Computed values

According to r2SCAN, Ag₃CrF₆ (P2₁/c) (remark: the magnetic order is undecided) has a net moment of 0.3 μB per atom.
According to r2SCAN, Li₂MgO₂ (P-3m1) has a net moment of 0.0 μB per atom.
According to PBEsol, Cr2AlC MAX phase (P63/mmc) has a net moment of 0.0 μB per atom.
At the r2SCAN level, Mo₅Os₄Ir₁₅ (P-6m2) shows a net moment of 0.0 μB per atom.